DFT results

Fm-3m LiF(100) on Cmc21 Rb2Se3(010) was studied in r2SCAN+rVV10 with HSE06 band edges, where its VBO (LiF relative to Rb<sub>2</sub>Se<sub>3</sub>) equals -5.07 eV and its CBO (LiF relative to Rb<sub>2</sub>Se<sub>3</sub>) equals 5.24 eV.

cubic GaP(110)/cubic LuNiSb(110) was studied in r2SCAN+rVV10 with HSE06 band edges, where its VBO (GaP relative to LuNiSb) equals -0.999 eV and its CBO (GaP relative to LuNiSb) equals 0.870 eV.